Simulation summary

Formula & Space group & Method & Result \\
\hline
YZn$_2$ & #74 & DFT (r2SCAN) & phonon-limited resistivity at 300 K along the best direction 24.55 μΩ cm; ratio of the highest to the lowest resistivity by direction 1.53; phonon-limited resistivity at 77 K by Ziman's formula in r2SCAN 5.86 μΩ cm; rise of the phonon-limited resistivity with temperature at 300 K in r2SCAN 0.351 % per K; Drude lifetime of the electrons at 300 K in r2SCAN 9.0 fs; plasma energy in r2SCAN 4.13 eV \\
C$_4$Hf$_3$U & #139 & DFT-PBEsol & phonon-limited resistivity at 300 K along the best direction 12.66 μΩ cm; ratio of the highest to the lowest resistivity by direction 2.38; phonon-limited resistivity at 77 K by Ziman's formula 1.20 μΩ cm; rise of the phonon-limited resistivity with temperature at 300 K 0.483 % per K; Drude lifetime of the electrons at 300 K 21.2 fs; plasma energy in PBEsol 3.84 eV \\